Calculated properties

## InGaZnO4 (amorphous, quench rate = 3 K/ps), Zn atom (neighbours O at 1.80, 1.85 and 1.99 Å; nearest metal Zn at 2.85 Å; 2.4 Å from the defect) at an O vacancy (charge +2; the missing O was bonded to 2 In, 1 Ga and 1 Zn; nearest metals In at 2.3 Å, Zn at 2.4 Å, In at 2.4 Å, Ga at 2.7 Å and Zn at 3.2 Å)
r²SCAN results
remark: such values missed their lab check; a learned potential made the glass; the sign means little, as η is near 1
electric quadrupole interaction constant C_Q(⁶⁷Zn): 51.9 MHz
electric field gradient asymmetry parameter: 0.88